PH3 on Si(111) terminated by one H atom per surface Si atom (adsorbed as the whole molecule, 0.87 per square nanometre) was studied in r2SCAN+rVV10, where its smallest interatomic distance between non-bonded adsorbate P and surface H atoms equals 2.91 Å and its largest change in P-H bond length on adsorption equals 0.001 Å.